DFT results

| formula | space group | case | theory | isotropic ¹⁷O hyperfine constant A_iso [MHz] | ¹⁷O anisotropic hfi parameter (A∥ − a)/2 [MHz] | ¹⁷O quadrupolar coupling constant C_Q [MHz] | Voronoi atomic spin population ρ [electrons] |
|---|---|---|---|---|---|---|---|
| bixbyite In2O3 | Ia-3 | point defect N_i, charge +2, spin 1/2, about C1 symmetry, nucleus: O with 1 N at 1.34 Å and 2 In at 2.27 to 2.32 Å, 1.34 Å from the atom with the most spin | DD-PBE0 on HSE06 geometries | -16.8 | -28.1 | -11.3 | 0.154 |